Compound  Symmetry  Theory  Result
ordered MgHf$_{0.5}$Zr$_{4.5}$  P4/mmm, No. 123  DFT-r2SCAN  field gradient Vzz (Mg) 0.24 ×10²¹ V/m²; field gradient's asymmetry (Mg) 0.00; quadrupole coupling size (Mg) 1.15 MHz; highest NQR line (Mg) 0.345 MHz; field gradient Vzz (Hf) -7.24 ×10²¹ V/m²; field gradient's asymmetry (Hf) 0.00
Sr$_{3}$CoIrO$_{6}$  C2/c, No. 15  r²SCAN+U  magnetisation 0.31 T
CaIr2B2  Fddd  DFT-r2SCAN  elastic constant (C11) 214 GPa; elastic constant (C12) 151 GPa; elastic constant (C13) 183 GPa; elastic constant (C22) 319 GPa; elastic constant (C23) 113 GPa; elastic constant (C33) 266 GPa
CuIn2Se3I  Cm  r²SCAN+rVV10  quadrupole coupling size (I) 854 MHz; highest NQR line (I) 239 MHz
FrNiP$_{3}$O$_{9}$  R32, No. 155  r²SCAN+U  magnetic moment 0.0 μB/atom
YCuMg14O16  P4/mmm  DFT-r2SCAN  calculated band gap 0.8 eV
Sc$_{2}$Ge  P4/nmm, No. 129  DFT-r2SCAN  hydrostatic bulk modulus 82.4 GPa
HfTi$_{2}$Ga$_{4}$  I4/mmm, No. 139  DFT-r2SCAN  reflectance (450 nm) 47 %; reflectance (550 nm) 44 %; reflectance (633 nm) 50 %; reflectance (650 nm) 50 %
Ho2CuB4O10  P21/c  DFT-r2SCAN  net moment without 4f moments 1 μB per formula unit; magnetisation without 4f moments 0.076 T
NiCuAuZn  Pmmm  DFT-r2SCAN  states at Fermi level with spin-orbit coupling 0.25 per eV per atom
CaBi$_{2}$S$_{4}$  Cmcm, No. 63  r²SCAN+rVV10  field gradient Vzz (Ca) 2.77 ×10²¹ V/m²; field gradient's asymmetry (Ca) 0.52; quadrupole coupling size (Ca) 2.73 MHz; highest NQR line (Ca) 0.568 MHz; field gradient Vzz (Bi) -10.2 ×10²¹ V/m²; field gradient's asymmetry (Bi) 0.23
NiPtAl$_{2}$  P4/mmm, No. 123  DFT-r2SCAN  interband ε2 (0.5 eV) 25; interband ε2 (0.75 eV) 24; interband ε2 (1 eV) 13; interband ε2 (1.25 eV) 6.1; interband ε2 (1.5 eV) 6.2; interband ε2 (2 eV) 8.0
C10H12Cl4CoN2  P-1  r²SCAN+rVV10  other spins edge below the valence band top 0.93 eV; other spins edge above the conduction band bottom 0.01 eV
KLi2CeI6  R3  r²SCAN+U  electrons per atom (filled shells, K 3p) 6.0; band centre from the valence band top (filled shells, K 3p) -12.99 eV; electrons per atom (filled shells, Ce 5d) 1.7; electrons per atom (filled shells, Ce 4f) 1.2; band centre from the valence band top (filled shells, Ce 4f) -0.07 eV; electrons per atom (filled shells, I 5p) 5.5
V$_{3}$MnAl$_{2}$  P4mm, No. 99  DFT-r2SCAN  unscreened plasma energy of free electrons 2.46 eV; least unscreened plasma energy over polarisations 0.46 eV; lowest plasmon 17.96 eV; sunlight absorbed by an opaque piece 47 %; daylight through a 10 nm film 18 %; width of hyperbolic range 0.00 eV
TaRu$_{2}$Zn  P4/mmm, No. 123  DFT-r2SCAN  elastic constant (C11) 399 GPa; elastic constant (C12) 177 GPa; elastic constant (C13) 166 GPa; elastic constant (C33) 354 GPa; elastic constant (C44) 92.4 GPa; elastic constant (C66) 134 GPa
MgNiSn$_{2}$  Cmcm, No. 63  DFT-r2SCAN  bulk modulus 78 GPa
SrIrGe  P6$_{3}$/mmc, No. 194  DFT-r2SCAN  quadrupole coupling size (Ge) 58.0 MHz; highest NQR line (Ge) 9.67 MHz
ordered Au$_{7}$In$_{0.5}$Al$_{0.5}$  Amm2, No. 38  DFT-r2SCAN  nearest neighbours (Au–Al) 2.68 Å; nearest neighbours (Au–Au) 2.82 Å; nearest neighbours (Au–In) 2.86 Å
LiY$_{2}$Ir  Fm$\bar{3}$m, No. 225  DFT-r2SCAN  permittivity at 633 nm (ε1) 0.11; permittivity at 633 nm (ε2) 11
SiSe$_{2}$  I$\bar{4}$2d, No. 122  r²SCAN+rVV10 shifted to the HSE06 gap  refractive index at long wavelengths 2.50; electronic permittivity 6.24; refractive index at 589 nm 2.64; birefringence at long wavelengths 0.085; birefringence at 589 nm 0.084; Abbe number 14
Y2ZnIn2  C2/m  DFT-r2SCAN  magnetisation 0.053 T; spin polarisation at Fermi level 28 %
Zr$_{4}$RhCu  I422, No. 97  DFT-r2SCAN  elastic constant (C11) 173 GPa; elastic constant (C12) 133 GPa; elastic constant (C13) 90.0 GPa; elastic constant (C33) 173 GPa; elastic constant (C44) 23.2 GPa; elastic constant (C66) 13.5 GPa
LaPdCu  P$\bar{6}$m2, No. 187  DFT-r2SCAN  reflectance (450 nm) 51 %; reflectance (550 nm) 50 %; reflectance (633 nm) 43 %; reflectance (650 nm) 43 %
Pb$_{4}$SnS$_{5}$  I4/mmm, No. 139  r²SCAN+rVV10 shifted to the HSE06 gap  refractive index at long wavelengths 4.11; electronic permittivity 16.9; refractive index at 589 nm 4.59; birefringence at long wavelengths 0.006; birefringence at 589 nm 0.007; onset of direct absorption at 1 per μm 0.42 eV
CoRh$_{2}$Te$_{4}$  C2/m, No. 12  DFT-r2SCAN  magnetic moment 0.0 μB/atom
YScTe$_{2}$  R3m, No. 160  DFT-HSE06  calculated band gap 0.0 eV
CaRuO3  R-3c  DFT-r2SCAN  plasma frequency 2.55 eV; rms Fermi velocity 2.81 ×10⁵ m/s; resistivity times mean free path 24.4 ×10⁻¹⁶ Ω m²; spin polarisation of current -100 %
Co$_{3}$Ga$_{3}$Ge  R$\bar{3}$m, No. 166  DFT-r2SCAN  electrons per atom (filled shells, Co 3d) 8.0; band centre from the Fermi level (filled shells, Co 3d) -1.99 eV; electrons per atom (filled shells, Ga 4s) 1.1; band centre from the Fermi level (filled shells, Ga 4s) -7.66 eV; electrons per atom (filled shells, Ga 4p) 2.2; band centre from the Fermi level (filled shells, Ga 4p) -4.62 eV
Sr$_{3}$SnTe$_{4}$  P4/mmm, No. 123  r²SCAN+rVV10  gap slope with pressure -39.6 meV/GPa; calculated gap slope with log volume 1.53 eV; calculated least direct gap slope with log volume 1.53 eV; hydrostatic bulk modulus 38.5 GPa
K$_{2}$NpW$_{3}$O$_{12}$  R$\bar{3}$m, No. 166  r²SCAN+U  mean Bader charge (K) 0.91 e; mean Bader charge (Np) 2.62 e; mean Bader charge (W) 3.26 e; mean Bader charge (O) -1.19 e
RbSrMoF6  Imma  r²SCAN+U  electron mass (along a) 0.60 m_e; electron mass (along c) 2.8 m_e; electron mass (along b) 4.5 m_e